First-principles data

Task: estimate the transition-state theory on rev-vdW-DF2//r²SCAN+rVV10 (no better than guessing on published processes) result for the initial uptake of (cyclopentadienyl)trimethoxohafnium with no inhibitor on clean Cu(111) vs. β-Si3N4(0001) bearing 6.0 OH/nm² and 6.0 NH/nm² (partial pressure of the precursor: 10 Pa) (remark: this method missed its lab check on sticking probabilities; first steps on ideal surfaces, not a film's selectivity; the slab has a lower form; this approach missed its lab check on selectivity).
Answer: log10 of the uptake rate on Cu(111) over that on hydroxylated Si3N4 at 150 °C -7.1 and log10 of the uptake rate on Cu(111) over that on hydroxylated Si3N4 at 250 °C -5.7